DFT results

RaFe2As2 (I4/mmm) (double counting: fixed, bands: r2scan, kelvin: 600) was studied in r2SCAN+DMFT at 600 K with a fixed double counting, where its relative change in ρ at one-tenth of the assumed scattering rate equals 16 % and its κ_e(600 K) from paramagnetic DMFT equals 5.4 W m-1 K-1.

Within r²SCAN, B₄CN₂ (Imma, No. 74) is found to have an electrical resistivity of a square nanowire 8 nm wide at room temperature (r2SCAN) of 7.7 μΩ·cm.

Within r2SCAN+rVV10, CsGaTe2 (P41212) is found to have a calculated smallest direct gap of 1.83 eV.

Within r²SCAN, Ba₄ZrN₄ (P-1, No. 2) (temperature: 300) is found to have a highest principal lattice thermal conductivity (LTC) at room temperature from an r2SCAN phonon BTE calculation of 1.27 W m-1 K-1, a directionally averaged lattice thermal conductivity κ_l at room temperature for a monoisotopic composition (Peierls–Boltzmann equation, r2SCAN) of 1.06 W m-1 K-1, a four-phonon (4ph) share of scattering among the phonons responsible for heat transport at room temperature from the Peierls–Boltzmann equation in r2SCAN of 21.6 %, a phonon mean-free-path at a normalised accumulated thermal conductivity of 0.5 at room temperature (Peierls–Boltzmann equation, r²SCAN) of 7.4 nm, a lattice contribution to the thermal conductivity along a at room temperature (Boltzmann transport, r2SCAN functional) of 1.12 W m-1 K-1 and a phonon thermal conductivity along b at room temperature from r²SCAN Boltzmann transport calculations of 0.93 W m-1 K-1.

Within r2SCAN+rVV10, K₂Cu₃Se₃ (P6₃/mcm, No. 193) is found to have a net magnetization of 0.00 μB per atom.

Within r²SCAN, W₅PtC₄ (P-6m2, No. 187) is found to have a reflectivity at 58.4 nm (TDDFT) of 36.2 %, a reflectivity at 30.4 nm (TDDFT) of 0.67 %, a 1/α at 58.4 nm (TDDFT) of 4.8 nm and a 1/α at 30.4 nm (TDDFT) of 15.2 nm.

CuPtO2 (Pmna) (temperature: 300, mass of: Pt, mass: 106.4) was studied in Boltzmann equation in the hybrid HSE06, with Pt's mass set to 106.4, where its average phonon linewidth-to-frequency ratio at room temperature from the HSE06 Boltzmann transport equation with the mass of one element altered equals 0.52 %, its proportion of lattice thermal conductivity due to interband phonon tunnelling at room temperature (Boltzmann transport, HSE06, modified mass for one element) equals 0.20 %, its relative contribution of four-phonon processes to the scattering of heat-carrying modes at room temperature, from the HSE06 Boltzmann transport equation with the atomic mass of one element modified equals 10.6 % and its phonon mean free path at 50% cumulative lattice thermal conductivity at room temperature (BTE, HSE06, one element's mass changed) equals 210.2 nm.

The (110) surface of TlCd4O4 (I4/m) was studied in GGA-PBEsol, where its surface formation energy equals 0.48 J m-2.

BiNb₃S₆ (P6₃22, No. 182) (temperature: 300) was studied in r²SCAN (remark: without scattering by electrons), where its highest principal lattice thermal conductivity (LTC) at room temperature from an r2SCAN phonon BTE calculation equals 8.76 W m-1 K-1, its directionally averaged lattice thermal conductivity κ_l at room temperature for a monoisotopic composition (Peierls–Boltzmann equation, r2SCAN) equals 7.05 W m-1 K-1, its lattice contribution to the thermal conductivity along a at room temperature (Boltzmann transport, r2SCAN functional) equals 8.76 W m-1 K-1, its phonon thermal conductivity along b at room temperature from r²SCAN Boltzmann transport calculations equals 8.76 W m-1 K-1 and its κ_ph ∥ c (300 K, BTE, r2SCAN) equals 3.51 W m-1 K-1.

Within r2SCANh, AgScS₂ (Pnma, No. 62) is found to have a calculated energy band gap of 2.24 eV.

Within r²SCAN, La12Rh6Bi (Im-3) is found to have a width of the energy window where the principal components of Re ε differ in sign of 0.00 eV, a CIELAB chroma C*_ab of 5, a CIELAB lightness of 75, a CIELAB a* of 5, a b* of 2 and a minimum plasma frequency over polarization directions of 1.79 eV.

ordered Hf₀.₅Ti₀.₅SnO₃ (R3, No. 146) was studied in r²SCAN, where its mean atomic volume equals 17.0 Å3/atom.

CaAl₂SiS₆ (Cmce, No. 64) was studied in r²SCAN, where its B_0 equals 36 GPa.

Li₂Cd₃Cl₈ (C2/m, No. 12) was studied in an optimally tuned hybrid (PBE-based, with a spin-orbit correction), where its offset of the lowest direct gap above the band gap, calculated with the optimally tuned hybrid equals 0.16 eV.

Rb₄K₄Pt (I4/m, No. 87) was studied in r²SCAN, where its photon-energy span of the optically clear window above the lowest-lying plasmon mode equals 0.00 eV, its width of the energy window where the principal components of Re ε differ in sign equals 0.00 eV, its CIELAB chroma C*_ab equals 25, its CIELAB lightness equals 65, its CIELAB a* equals 15 and its b* equals 20.

GaSe (Pnnm, No. 58) was studied in r2SCAN with independent particles and HSE06's gap, at 589 nm, where its birefringence Δn at 589 nm for a photon energy below the direct gap equals 0.914 and its refractive index at 589 nm (for photon energies below the direct gap) equals 3.64.